Within PBEsol, the band of the bend of OH bonded to Si (mixed with the motion of the slab's own bonds; the lower in wavenumber of 2 such; one mode per cell) at the reacting site after the step O-HfCl3* + MeNH2 → O-HfCl2(NHMe)* + HCl (earlier: HfCl4 binds at O-H and loses Cl as HCl) on α-cristobalite SiO2(101) with 4.9 single silanols per nm² (1.6 nm² cell) (remark: not checked against measurements; another conformer than in r2SCAN+rVV10; the product may have lower forms; less sure, as it couples to atoms that were held) is found to have an infrared intensity (per cell, field normal to the surface) of 83 km/mol.